DFT results

Y4Ir7Ga6 (Im-3m)
functional: DFT-r2SCAN
occupation n_4p per Ga atom: 2.2
normalized first moment of the occupied Ga 4p projected density of states about E_F: -2.98 eV

BaPdSi3 (I4mm, No. 107)
functional: DFT-r2SCAN
occupation n_5p per Ba atom: 5.9
normalized first moment of the occupied Ba 5p projected density of states about E_F: -13.17 eV
occupation n_4d per Pd atom: 9.3
normalized first moment of the occupied Pd 4d projected density of states about E_F: -3.88 eV
occupation n_3p per Si atom: 2.9
normalized first moment of the occupied Si 3p projected density of states about E_F: -3.41 eV

C12H12Br4CuN2 (P-1)
functional: r2SCAN+rVV10
occupation n_2p per C atom: 2.8
band center ε_2p − E_VBM of occupied C states: -5.61 eV
occupation n_4p per Br atom: 5.3
band center ε_4p − E_VBM of occupied Br states: -2.14 eV

Ra3Fe2AmO9 (P-3m1, No. 164)
functional: r2SCAN+U
occupation n_2p per O atom: 5.0
band center ε_2p − E_VBM of occupied O states: -1.96 eV

RbKHg2Cl6 (C2/c)
functional: r2SCAN+rVV10
occupation n_3p per Cl atom: 5.6
band center ε_3p − E_VBM of occupied Cl states: -1.18 eV

Ti6GaN (R-3)
functional: DFT-r2SCAN
occupation n_3d per Ti atom: 2.8
normalized first moment of the occupied Ti 3d projected density of states about E_F: -1.32 eV
occupation n_4s per Ga atom: 1.2
normalized first moment of the occupied Ga 4s projected density of states about E_F: -6.85 eV
occupation n_4p per Ga atom: 2.8
normalized first moment of the occupied Ga 4p projected density of states about E_F: -2.34 eV

cubic U3Si
functional: DFT-r2SCAN
occupation n_6d per U atom: 2.7
normalized first moment of the occupied U 6d projected density of states about E_F: -2.33 eV
occupation n_5f per U atom: 3.0
normalized first moment of the occupied U 5f projected density of states about E_F: -0.88 eV
occupation n_3p per Si atom: 2.2
normalized first moment of the occupied Si 3p projected density of states about E_F: -2.68 eV

Hf2Rh3Al (P-3m1, No. 164)
functional: DFT-r2SCAN
occupation n_5d per Hf atom: 2.8
normalized first moment of the occupied Hf 5d projected density of states about E_F: -3.31 eV
occupation n_4d per Rh atom: 8.3
normalized first moment of the occupied Rh 4d projected density of states about E_F: -3.37 eV
occupation n_3p per Al atom: 2.2
normalized first moment of the occupied Al 3p projected density of states about E_F: -3.92 eV

C15H12ClN3O (P-1, No. 2)
functional: r2SCAN+rVV10
occupation n_2p per N atom: 3.1
band center ε_2p − E_VBM of occupied N states: -4.07 eV
occupation n_3p per Cl atom: 5.1
band center ε_3p − E_VBM of occupied Cl states: -3.14 eV

CsScSn2Cl8 (P-3, No. 147)
functional: r2SCAN+rVV10
occupation n_5p per Cs atom: 6.0
band center ε_5p − E_VBM of occupied Cs states: -6.58 eV
occupation n_3d per Sc atom: 1.5
occupation n_5s per Sn atom: 1.9
band center ε_5s − E_VBM of occupied Sn states: -4.18 eV
occupation n_5p per Sn atom: 1.3

BaAgMgF7 (P21/c, No. 14)
functional: DFT-r2SCAN
occupation n_4d per Ag atom: 8.9
band center ε_4d − E_VBM of occupied Ag states: -3.49 eV
occupation n_5p per Ba atom: 6.0
band center ε_5p − E_VBM of occupied Ba states: -9.03 eV
occupation n_2p per F atom: 5.7
band center ε_2p − E_VBM of occupied F states: -2.19 eV

Ca2FeSbO6 (I4/m, No. 87)
functional: r2SCAN+U
occupation n_2p per O atom: 5.2
band center ε_2p − E_VBM of occupied O states: -2.39 eV

Sc3RhGa2 (P4/mmm, No. 123)
functional: DFT-r2SCAN
occupation n_4p per Ga atom: 2.4
normalized first moment of the occupied Ga 4p projected density of states about E_F: -2.60 eV

Ca5PtGe2 (I4/mcm, No. 140)
functional: DFT-r2SCAN
occupation n_5d per Pt atom: 9.6
normalized first moment of the occupied Pt 5d projected density of states about E_F: -2.65 eV
occupation n_4s per Ge atom: 1.7
normalized first moment of the occupied Ge 4s projected density of states about E_F: -8.03 eV
occupation n_4p per Ge atom: 4.0
normalized first moment of the occupied Ge 4p projected density of states about E_F: -1.77 eV

Sr2Zn3In5 (Ibam, No. 72)
functional: DFT-r2SCAN
occupation n_3d per Zn atom: 10
normalized first moment of the occupied Zn 3d projected density of states about E_F: -7.52 eV
occupation n_5s per In atom: 1.3
normalized first moment of the occupied In 5s projected density of states about E_F: -5.63 eV
occupation n_5p per In atom: 2.8
normalized first moment of the occupied In 5p projected density of states about E_F: -2.62 eV

V7O13 (P1, No. 1)
functional: r2SCAN+U
occupation n_3d per V atom: 3.0
band center ε_3d − E_VBM of occupied V states: -3.71 eV
occupation n_2p per O atom: 4.9
band center ε_2p − E_VBM of occupied O states: -4.72 eV

Nb14IrPd (Cmmm, No. 65)
functional: DFT-r2SCAN
occupation n_4d per Nb atom: 4.2
normalized first moment of the occupied Nb 4d projected density of states about E_F: -1.85 eV
occupation n_5d per Ir atom: 7.8
normalized first moment of the occupied Ir 5d projected density of states about E_F: -3.55 eV
occupation n_4d per Pd atom: 9.1
normalized first moment of the occupied Pd 4d projected density of states about E_F: -4.06 eV

Ni3Rh3Ga (R-3)
functional: DFT-r2SCAN
occupation n_3d per Ni atom: 8.7
normalized first moment of the occupied Ni 3d projected density of states about E_F: -2.19 eV
occupation n_4d per Rh atom: 8.3
normalized first moment of the occupied Rh 4d projected density of states about E_F: -2.89 eV
occupation n_4s per Ga atom: 1.2
normalized first moment of the occupied Ga 4s projected density of states about E_F: -7.61 eV

MgAg7Zn2Sb2 (Cmmm, No. 65)
functional: DFT-r2SCAN
occupation n_4d per Ag atom: 9.9
normalized first moment of the occupied Ag 4d projected density of states about E_F: -5.02 eV
occupation n_3d per Zn atom: 10
normalized first moment of the occupied Zn 3d projected density of states about E_F: -7.67 eV
occupation n_5s per Sb atom: 1.8
normalized first moment of the occupied Sb 5s projected density of states about E_F: -9.48 eV

MnAl10 (Fd-3m, No. 227)
functional: DFT-r2SCAN
occupation n_3d per Mn atom: 6.1
normalized first moment of the occupied Mn 3d projected density of states about E_F: -2.53 eV
occupation n_3p per Al atom: 2.1
normalized first moment of the occupied Al 3p projected density of states about E_F: -4.36 eV

C2H6OSe (P-1, No. 2)
functional: r2SCAN+rVV10
occupation n_4p per Se atom: 2.7
band center ε_4p − E_VBM of occupied Se states: -3.99 eV

NaGd2RuO6 (P21/c, No. 14)
functional: DFT-r2SCAN
occupation n_5d per Gd atom: 1.2
band center ε_5d − E_VBM of occupied Gd states: -3.13 eV
occupation n_4f per Gd atom: 7.1
band center ε_4f − E_VBM of occupied Gd states: -3.00 eV
occupation n_4d per Ru atom: 5.5
band center ε_4d − E_VBM of occupied Ru states: -4.16 eV

Ba2Ge3 (Cmcm, No. 63)
functional: DFT-r2SCAN
occupation n_5p per Ba atom: 6.0
normalized first moment of the occupied Ba 5p projected density of states about E_F: -13.91 eV
occupation n_4s per Ge atom: 1.5
normalized first moment of the occupied Ge 4s projected density of states about E_F: -8.44 eV
occupation n_4p per Ge atom: 3.3
normalized first moment of the occupied Ge 4p projected density of states about E_F: -2.67 eV

Ca2Cu (Pnma, No. 62)
functional: DFT-r2SCAN
occupation n_3d per Cu atom: 9.9
normalized first moment of the occupied Cu 3d projected density of states about E_F: -2.82 eV